DFT results

As1 In3 S6 [P-1] | HSE06 | minimum vertical separation between the two lowest conduction bands near the CBM (HSE06, up to 5 eV): 0.68 eV